Computed values

According to r2SCAN, S substituting for Sb at the Al core of a 30° Shockley partial in cubic aluminium antimonide in F-43m, cubic (Burgers vector 1/6⟨112⟩, line along ⟨110⟩, glide plane (111), core structure: glide set, with its core atoms paired along the line, one defect per 17.5 Å of line) has a dNN(S), bulk, q = +1 of 2.53 Å and a Löwdin charge of S in the bulk, charge state +1 of -0.25 e.